We ran DFT-r2SCAN on In diffusing by the vacancy mechanism in niobium nitride (Nb<sub>2</sub>N) (P-31m) (substitutional on the Nb site, paired with V_Nb) and found that its Bader charge of In (at the transition state) is 0.11 e, its magnetic moment of In (at the transition state) is 0 μB, its relaxation volume (at the transition state) is 2.8 Å³, its shortest In-N distance (at the transition state) is 2.31 Å and its shortest In-Nb distance (at the transition state) is 2.78 Å.
When an Os dopant on a Zr site in monoclinic ZrO<sub>2</sub> (P2<sub>1</sub>/c) (charge -3, spin 1/2, about C1 symmetry, nucleus: Zr with 7 O at 2.05 to 2.36 Å, 3.65 Å from the atom with the most spin) is calculated with r2SCAN on HSE06 geometries (remark: not checked against measurements; this charge is never the stable one), the quadrupole coupling eQVzz/h of ⁹¹Zr is 28.8 MHz.